compound & space group & system & functional & remark & result \\
\hline
HfF₄(100) surface & - & ligand transfer F* + BCl3 → Cl* + BFCl2, which hands Cl to a top Hf atom (originally bonded to 6 F; already with 2 Cl in place of as many F), A = 1.52 nm² per surface cell & transition-state theory on rev-vdW-DF2//r²SCAN+rVV10 & r2SCAN+rVV10 missed its lab check on barriers; other bonds change too; this method's largest rise lies between other states & log10 of the rate in s⁻¹ at which a free site reacts over the barrier with the gas at 1 Torr, 150 °C -5.0; log10 of the rate in s⁻¹ at which a free site reacts over the barrier with the gas at 1 Torr, 250 °C -3.8; log10 of the rate in s⁻¹ at which a free site reacts over the barrier with the gas at 1 Torr, 350 °C -3.0; log10 of the rate coefficient in s⁻¹ for crossing the activation barrier from the adsorbed state, 150 °C 3.6; log10 of the rate coefficient in s⁻¹ for crossing the activation barrier from the adsorbed state, 250 °C 5.0; log10 of the rate coefficient in s⁻¹ for crossing the activation barrier from the adsorbed state, 350 °C 6.0 \\
VN (vanadium(III) nitride) & P6̄m2 & In diffusion via vacancies, on the V sublattice, in a pair with one V vacancy & RPBE on r²SCAN geometries & the same calculation in r2SCAN missed its lab check; a structure wasn't relaxed in its final electronic state & extrinsic diffusion activation energy (fixed vacancy concentration) 1.80 eV \\
(0001)-oriented wurtzite Al₀.₈₆B₀.₁₄N between short-circuited vanadium-terminated VN(111) electrodes & - & single-domain film of 8 cation layers, zigzag-chain ordering of the minority cation, NaCl-type VN coherently strained to the film & spin-polarized r²SCAN+rVV10 on geometries relaxed without spin & the same calculation in r2SCAN+rVV10 missed its lab check; an interface reacted; sensitive to spin; includes any change in the interface's bonding & electron barrier with polarization pointing away from the electrode minus that with it pointing toward the electrode -0.19 eV \\
GaSb (gallium(III) antimonide) & F4̄3m & shear plane (110), shear direction [001], remaining stresses zero & DFT (PBEsol) & the same calculation in r2SCAN missed its lab check & ideal shear strength (first maximum of the true stress) 7.77 GPa \\
Ti & P63/mmc & close-packed steps (A and B in turn) on the (0001) surface, unreconstructed, one layer high, from the vicinal (0 1 -1 11) surface with terraces 13.8 Å wide, mean of two alternating steps & DFT (PBEsol) & such dipoles came out smaller than the few measured ones & step dipole moment per repeat unit (positive when it reduces the work function) 0.395 D \\
Si(100)-(2×1), with one F on each dimer atom & - & etch step CF3(g) → CF3 (on the site's neighbour Si), with none of the surface's bonds parted (the first reaction of CF3• near the Si-Si back bond of (*Si)2(*SiF)SiF), 1.18 nm² cell & r²SCAN+rVV10 & - & change Δp in the outward component of the cell's electric dipole moment from the starting surface to the activated complex 0.04 e Å; transition-state Hirshfeld charge of the reacting silicon atom -0.03 e; transition-state Hirshfeld charge of the reacting carbon atom 0.24 e; dipole change Δμ per cell along the outward surface normal (adsorbed-product state minus starting surface) -0.14 e Å \\
wurtzite-structure Al₀.₆₇Sc₀.₃₃N with 16.7% of its cation sites occupied by Y & - & (0001) film under +1% biaxial strain, one quasirandom Al₂₄Sc₁₆Y₈N₄₈ supercell, lowest of the unconstrained polarization-reversal paths found, 48 f.u. reversed & DFT (PBEsol) & not checked against measurements & ferroelectric switching barrier 33.0 meV per formula unit \\
N2 adsorbed on Rh(111) precovered with 2.5 Me-amd per nm² & - & 1.57 nm² cell, Me-amd: N,N'-dimethylacetamidinate & optB88-vdW//rev-vdW-DF2 & the same calculation in rev-vdW-DF2 missed its lab check on clean surfaces; the clean surface's cell may differ in width & ΔE_ads relative to the clean surface (positive = weaker adsorption) -0.10 eV \\
clean (1̄11) facet of m-HfO₂ & - & band of the Hf-F stretch of F bonded to Hf and Mo (mixed with the Hf-F stretch of F bonded to two Hf; the 3rd highest in wavenumber of 3 such; one mode per cell) at the reacting site after the step MoF6 → MoF5* + F*, A_cell = 1.3 nm² & r²SCAN+rVV10 & other bonds also changed, which the equation doesn't show; the product may have lower forms & mean internuclear distance r of the bonds taking part in the stretch 2.081 Å; longitudinal Cartesian force constant between the bonded atoms 8.1 eV/Å² \\
β-ZrF₄(100) decorated with a single ZrF₄ unit & - & reaction Zr* + 4 F* + 2 HBr(g) → ZrF2Br2(g) + 2 HF(g) at the added Zr atom (originally bonded to 6 F), A = 1.54 nm² per surface cell & RPBE//r²SCAN+rVV10 & r2SCAN+rVV10 missed its lab check on which materials etch & overall reaction energy, normalized per atom removed 0.26 eV \\
a-InGaZnO₄ obtained at a quenching rate of 270 K ps⁻¹ & - & O atom (neighbours Zn at 1.99 Å (which has 3 O), Ga at 1.99 Å (5 O), Ga at 2.05 Å (5 O), In at 2.20 Å (6 O); 2.74 Å from the defect) at an O vacancy (charge 0; the missing O was bonded to 1 Ga and 2 Zn; nearest metals Ga at 1.5 Å, Zn at 1.7 Å, Zn at 1.9 Å, Ga at 2.7 Å and Ga at 2.7 Å), broadening width 1 eV, energies corrected to reproduce the experimental peak in ZnO & r²SCAN with a full core hole & such values missed their lab check; a learned potential made the glass; includes a lasting rearrangement of the glass & oxygen K-edge XAS onset (0.25 Mb cross-section threshold) 532.70 eV; O K-edge XAS centroid (528–548 eV) 538.27 eV; energy of the 1st of 4 peaks in the oxygen K-edge X-ray absorption spectrum 535.1 eV; energy of the 2nd of 4 maxima in the oxygen K-edge X-ray absorption spectrum 538.9 eV; photon energy at the 3rd of 4 O K-edge absorption maxima 542.0 eV; O K-edge XANES peak energy (peak 4 of 4) 545.2 eV \\
beta-gallium sesquioxide & - & Hf_Ga–v_Ga center, charge 0, spin 1, on the Ga site with 4 O at a mean 1.84 Å and the Ga site with 4 O at a mean 1.84 Å, about C2h symmetry & r²SCAN on HSE06 geometries & - & total spin population on the Ga atoms -0.04 electrons; total spin population on the Hf atoms 0.00 electrons; total spin population on the O atoms 2.04 electrons \\
α-cristobalite SiO₂(101) with a surface NH₂ density of 4.9 nm⁻² & - & etch step (*O)3SiF + H2O(g) → (*O)2SiF(OH) + *OH (H2O breaking the Si-O back bond), 1.63 nm² slab model & rev-vdW-DF2//r²SCAN+rVV10 & r2SCAN+rVV10 missed its lab check on barriers; the surface is metastable, as it has a lower form & activation barrier relative to the adsorbed reactants 1.26 eV; ΔE‡ measured from the separated reactants 0.79 eV; reverse activation energy 1.00 eV \\
gas-phase protolysis Ni(dmap)2 + N2H4 → Ni(NH2NH)(dmap) + Hdmap & - & Hdmap: 1-dimethylamino-2-propanol, dmap: 1-dimethylamino-2-propoxide & ωB97X-D3(BJ) (ωB97X-V for some structures) & - & molar reaction entropy Δ_rS at T = 298 K and p = 1 bar 43.7 J/(mol K); ΔZPE of reaction -3.4 kJ/mol \\
V_O+H complex in a-GaZnO with Ga:Zn = 2:1 & - & averaged over 13 sites coordinated by 2 Ga and 1 Zn, E_F at the CBM, referenced to ½O₂ and ½H₂ & hybrid DFT (HSE06) & a learned potential made the glass; not checked against measurements & E_form, charge state +1 3.75 eV \\
SiO₂ on the Si₃N₄ substrate & - & Si atom (bonded to 2 O at 1.62 to 1.63 Å, 1 N at 1.72 Å and 1 Si at 2.43 Å; 1.2 Å from the defect's centre; 0.2 Å into the amorphous Si3N4 from the interface) at an O vacancy (charge 0; 0.3 Å into the amorphous Si3N4 from the interface) in a stack & HSE06 ΔSCF & atoms' shifts narrowly missed their lab check; one small model of the interface; the frozen core made Si's shifts 12% too large in test molecules & XPS binding-energy shift of Si 2p from the same atom's defect-free value -0.74 eV \\